Computed values

With RPBE against the same structure, we obtain for β-PdBi2 (compare: structure) a ΔE (RPBE) relative to the lower-lying structure in the trial report of 52 meV per atom.
With RPBE against the same structure, we obtain for SrCN2 (space group I4/mcm) (compare: structure) a ΔE (RPBE) relative to the lower-lying structure in the trial report of 98 meV per atom.
Calculations on NbIrGe (space group No. 62) (compare: structure) with RPBE against the same structure yield a ΔE (RPBE) relative to the lower-lying structure in the trial report of 103 meV per atom.
Calculations on Zr2RePd (space group No. 225) (compare: structure) with RPBE against the same structure yield a ΔE (RPBE) relative to the lower-lying structure in the trial report of 55 meV per atom.
With RPBE against the same structure, we obtain for sodium lanthanum titanate (space group No. 11) (compare: structure) a ΔE (RPBE) relative to the lower-lying structure in the trial report of 11 meV per atom.
Calculations on Lu2Pd (space group No. 139) (compare: structure) with RPBE against the same structure yield a ΔE (RPBE) relative to the lower-lying structure in the trial report of 66 meV per atom.